DFT results

hydroxylated monoclinic ZrO2(-111), with 4.5 bridging OH per nm², reaction O-H* + Hf(NO3)4 → O-Hf(NO3)3* + HNO3, 1.33 nm² cell, gas at 10 Pa; transition-state theory on optB88-vdW//r2SCAN+rVV10 (remark: r2SCAN+rVV10 missed its lab check on sticking probabilities; a higher saddle may lie on the way; a lower path may exist; includes a rearrangement of the surface; the adsorbed molecule has a nearly broken bond; the saddle may be that of another motion); Arrhenius activation energy of the reaction from the adsorbed state at 250 °C: 1.59 eV; base-10 logarithm of the unimolecular rate constant from the adsorbed state in s⁻¹ at 250 °C: -2.1
the reaction Mo(NH2)F2* → MoF2* + NH2* on Mo/N-terminated β-Mo2N(001); optB88-vdW//rev-vdW-DF2 (remark: the same calculation in rev-vdW-DF2 missed its lab check); activation barrier relative to the adsorbed reactant: 0.73 eV
HfSiO4 in the amorphous state, one Ne atom, at one cell's bottleneck, in a ring of 3 Hf, 4 Si and 7 O atoms, centred 1.46 Å from the nearest atom of the undisturbed glass, closest contact Ne to O 2.32 Å; r2SCAN+rVV10 (remark: not checked against measurements; a learned potential made the glass; the top is approximate, as no saddle converged); activation energy for permeation, from the gas phase to the top of the easiest path through the glass: 1.19 eV; energy barrier for diffusion along the easiest path through the glass (highest point minus lowest-energy site): 1.37 eV; change in the permeation barrier due to zero-point motion: 0.03 eV
W2N in I41/amd; r2SCAN meta-GGA (remark: not checked against measurements; the lattice has imaginary phonons at 295 K in one or more functionals); spin-summed Fermi surface area: 34.8 Å⁻²; mean Fermi velocity vF: 5.54 ×10⁵ m/s; Fermi-level DOS per atom: 0.502 states/(eV atom)
zinc blende GaAs in F-43m, point defect Na_i, charge +1, no free-carrier scattering, 1e20 defects/cm³, 300 K, relaxation-time approximation; HSE06 (partly with r2SCAN force constants) + T-matrix and Boltzmann transport (remark: the same calculation in r2SCAN missed its lab check on dopants that give free carriers; the defect's scattering is probably a little low); frequency below which phonons contribute 50% of κL: 1.5 THz; phonon MFP at 50% thermal conductivity accumulation: 300 nm
non-crystalline In-Zn oxide of metal composition In:Zn = 1:2, Zn atom (bonded to 4 O and 1 H; to 4 O without the defect; 1.84 Å from the defect) at interstitial H (charge -1; as H on metal; nearest metals Zn at 1.6 Å, Zn at 1.8 Å, Zn at 2.3 Å, Zn at 3.1 Å and In at 3.3 Å); HSE06 on r2SCAN geometries (remark: such values missed their lab check; a learned potential made the glass; usually not the lowest form at this charge; includes a lasting rearrangement of the glass); nuclear quadrupole coupling constant C_Q of ⁶⁷Zn: 20.4 MHz
AlH2(dmap) adsorbed on Cu(111), dmap: 1-dimethylamino-2-propoxide; r2SCAN+rVV10//rev-vdW-DF2 (remark: the same calculation in rev-vdW-DF2 missed its lab check on binding energies; some starts fell apart, so it may be short-lived); ΔG of adsorption at 200 °C and a pressure of 10 Pa, harmonic adsorbate model: -0.77 eV; ΔG of adsorption at 300 °C and a pressure of 10 Pa, harmonic adsorbate model: -0.50 eV; ΔG of adsorption at 400 °C and a pressure of 10 Pa, harmonic adsorbate model: -0.23 eV
the gas-phase dissociative electron attachment e⁻ + MoOCl(OEt) → MoOCl⁻ + OEt; B2GP-PLYP-D3(BJ)//ωB97X-D3(BJ) (remark: not checked against measurements; a ground state's spin is unsure; a structure keeps a stray imaginary mode); 0 K thermochemical limit for the reaction: 2.79 eV
gaseous HfCl3(OMe), name: trichloro(methoxo)hafnium; ωB97X-D3(BJ); q_Hirshfeld(Hf): 0.72 e; Hirshfeld charge on each Cl atom: -0.20 e; Hirshfeld charge on the methoxy ligand: -0.12 e
elementary step CH2C* + * → CHC* + H* on Ru(10-15); optB88-vdW//rev-vdW-DF2 (remark: the same calculation in rev-vdW-DF2 missed its lab check); activation barrier relative to the adsorbed reactant: 0.30 eV
wz-Al0.67Sc0.33N:Zn,Hf with 8.33% Zn and 8.33% Hf as percentages of all cation sites, stress-free, one quasi-random Al24Sc16Hf4Zn4N48 cell; DFT-LDA (remark: the same calculation in r2SCAN+rVV10 missed its lab check; functionals disagree widely); thickness coupling coefficient kt²: 47.6 %
gas-phase reaction RhH(CO)4 + HCl → RhCl(CO)4 + H2; r2SCAN-D4//ωB97X-D3(BJ) (remark: the same calculation in ωB97M-V missed its lab check on transition metals' reaction enthalpies); enthalpy change from reactants to products at 298 K: 8.1 kJ mol⁻¹